At the revTPSS level, SrVSbO6 (space group P-1) (P-1 order with 67% unlike pairs) (remark: doubtful: it includes the strain energy of another functional's geometry) shows a formation energy of -2.14 eV per atom.

At the SevenNet-l3i5 (machine-learned potential) level, HfZr2PdNi3Sb4 (space group Pm, No. 6) shows a formation energy of -0.56 eV per atom.

At the PET-OMat-S (machine-learned potential) level, ZrScRu (space group Pmmm, No. 47) shows a formation energy of -0.40 eV per atom.

At the HSE06+D3(BJ) level, C12H10Cl2CdN2O4 (space group P-1, No. 2) shows a formation energy of -0.42 eV per atom.

At the MACE-MPA-0 (machine-learned potential) level, CrMoC2 (space group P-6m2, No. 187) shows a formation energy of 0.02 eV per atom.

According to MACE-MPA-0 (machine-learned potential), Mg5Pd4Co (space group P4/mmm, No. 123) has a formation energy of -0.55 eV per atom.

At the r2SCAN level, ScPt2Ge (space group Cmcm, No. 63) shows a formation energy of -1.05 eV per atom.

According to HSE06, Hf3C2N (space group P-3m1) has a formation energy of -1.37 eV per atom.